First-principles data

amorphous InGaZnO4 of low density (5.53 g/cm³), O atom (bonded to 1 In, 2 Ga and 1 Zn; 3.11 Å from the defect) at interstitial H (charge -1; as H on metal; nearest metals Zn at 1.7 Å, Zn at 1.9 Å, Zn at 2.1 Å, Ga at 2.7 Å and Zn at 2.7 Å)
functional: LAK on r2SCAN geometries
remark: such values missed their lab check; a learned potential made the glass; usually not the lowest form at this charge
¹⁷O quadrupolar coupling constant C_Q: -1.88 MHz